DFT results

clean C54-TiSi2(001), Si atom (in C3H9Si; bonded to 3 C, and to Si and Ti of the surface) of reacted SiMe3(OMe) (split into C3H9Si (on Si and Ti) and CH3O (on Ti)), adsorbed at an areal density of 0.64/nm² by r2SCAN+rVV10 (remark: the thin slab distorts; the surface is metastable, as it has a lower form; other products may be lower) -> shortest bond length Si-C 1.89 Å, longest bond length Si-C 1.93 Å, bond length Si-Si (to the surface) 2.44 Å, bond length Si-Ti (to the surface) 2.90 Å, height above the adsorbate-free surface's top heavy atom 2.3 Å